Computed values

| crystal | case | functional | remark | defect formation energy at the boundary minus that of the same defect in bulk Al₃Sc [eV] |
|---|---|---|---|---|
| diffusion of the interstitial O along the coincidence interface of Al3Sc(111) with N-terminated WC-type TaN(0001) | matched at 1:4 surface cells, rotated by 0°, TaN strained by -1.6% and -1.6% | DFT (PBEsol) | the same calculation in r2SCAN missed its lab check; an idealized interface | -1.04 |
| diffusion of the interstitial F along the coincidence interface of Al3Sc(111) with O-terminated α-quartz SiO2(0001) | matched at 3:4 surface cells, rotated by 30°, SiO2 strained by 1.7% and 1.7% | r2SCAN meta-GGA | this method missed its lab check; an idealized interface; a lower structure may exist | -3.62 |
| diffusion of the pair of substitutional Si and a vacancy on Al sites along the Σ11 (113)[1-10] symmetric tilt grain boundary in L12 Al3Sc | - | RPBE | not checked against measurements | -0.12 |